A Zn atom (bonded to 4 O; 3.80 Å from the defect) at an O vacancy holding one H (charge -1; as H on metal; the missing O was bonded to 2 Ga and 1 Zn; nearest metals Ga at 1.5 Å, Ga at 1.7 Å, Zn at 2.1 Å, Zn at 3.2 Å and Zn at 3.4 Å) in amorphous In-Ga-Zn oxide (In:Ga:Zn = 1:1:2) was studied in DFT-r2SCAN (remark: such values missed their lab check; a learned potential made the glass; metals trap two of the electrons, and in HSE06 such forms are almost never as stable as charge +1), where its ⁶⁷Zn quadrupolar coupling constant C_Q equals -36.3 MHz and its asymmetry parameter η of the electric field gradient tensor equals 0.68.
Within DFT-HSE06, Ge at the Zr position paired with an interstitial F atom in monoclinic zirconia (charge 0, spin 1/2, about C1 symmetry, nucleus: F with 3 Zr at 2.15 to 2.64 Å and 3 O at 2.40 to 2.46 Å, part of the defect, 2.4 Å from the atom with the most spin) (remark: a lower, rearranged state exists; in a test radical the isotropic part was over 25% off the all-electron value) is found to have a smallest-magnitude principal value of the ¹⁹F hyperfine tensor of -1.95 MHz, a ¹⁹F hyperfine A-tensor eigenvalue with the second-largest absolute value of -6.29 MHz, a largest-magnitude principal value of the ¹⁹F hyperfine tensor of -12.3 MHz and a core-polarisation correction to a_iso(¹⁹F) of -0.81 MHz.